| Compound | System | Functional | Remark | Result |
|---|---|---|---|---|
| atomic fluorine occupying a subsurface interstice of cobalt/silicon-terminated CoSi2(110) | 1.2 × 10¹⁴ F atoms/cm², most stable position down to a depth of 2.15 Å | BEEF-vdW on rescaled rev-vdW-DF2 geometries | the same calculation in rev-vdW-DF2 missed its lab check on pure metals | F absorption energy relative to gas-phase HF − ½ H2 (negative = exothermic) 2.95 eV; relative energy (on-surface fluorine taken as zero) 4.14 eV |
| C in a subsurface interstice of ferromagnetic Ni(111) | C coverage of 2.1 atoms/nm², most favorable site 2.15 to 4.3 Å beneath the surface | RPBE on rescaled rev-vdW-DF2 geometries | the same calculation in rev-vdW-DF2 missed its lab check on pure metals | E_abs (C reference: CH4(g) − 2 H2(g), exothermic if < 0) 2.16 eV; relative energy (on-surface carbon taken as zero) -0.19 eV |
| Cl occupying an interstitial site under the Si-terminated (021) face of C49-TiSi2 | axes a < c < b, 1.2 Cl atoms/nm², most stable site up to 2.37 Å deep | r2SCAN+rVV10 on rescaled rev-vdW-DF2 geometries | the same calculation in rev-vdW-DF2 missed its lab check on pure metals; the real surface would probably be partly covered by its own adatoms; metastable, as a structure with a displaced host atom lies over 1 eV lower | Cl absorption energy relative to gas-phase HCl − ½ H2 (negative = exothermic) 5.57 eV; relative energy (on-surface chlorine taken as zero) 7.03 eV |
| subsurface interstitial S under the Pd(100) surface | 1.6 S atoms/nm², most stable site 2.15 to 4.3 Å deep | BEEF-vdW on rescaled rev-vdW-DF2 geometries | the same calculation in rev-vdW-DF2 missed its lab check on pure metals | S incorporation energy referenced to gaseous H2S minus H2 (negative means exothermic) 0.07 eV; relative energy (on-surface sulfur taken as zero) 2.13 eV |